DFT results

PET-OMat-S (machine-learned potential) predicts that BiSbP2Te6 (Cm) (remark: doubtful: it includes the strain energy of another functional's geometry) has an excess enthalpy over a mechanical mixture of C2/m SbPTe3 and C2/m BiPTe3 of -0.122 meV atom⁻¹.